| crystal | symmetry | case | theory | remark | result |
|---|---|---|---|---|---|
| wurtzite gallium nitride | P6<sub>3</sub>mc | W at an interstitial site, defect charge +2, total spin 1, approximate point group Cs | hybrid DFT (HSE06) | - | net spin on all the Ga atoms 0.13 electrons; net spin on all the N atoms 0.39 electrons; net spin on all the W atoms 1.48 electrons |
| beta-Ga2O3 | C2/m | S on O's site next to S on O's site, charge +1, spin 1/2, on the O site with 3 Ga at a mean 1.91 Å and the O site with 3 Ga at a mean 1.91 Å, about Ci symmetry | PBEsol on HSE06 geometries | this charge is never the stable one | net spin on all the Ga atoms 0.11 electrons; net spin on all the O atoms 0.21 electrons; net spin on all the S atoms 0.68 electrons |